{"compound": "sodium zinc oxide (Na₂ZnO₂)", "space_group": "Pbcn", "method": "r2SCAN", "formation energy from the elements [eV/atom]": -1.54, "expt.": "Na2ZnO2 (phase not stated): formation enthalpy -188 kcal/mol (298 K)"}
{"compound": "PdPbGe7As", "space_group": "P3m1", "method": "r2SCAN+rVV10", "formation energy from the elements [eV/atom]": 0.03}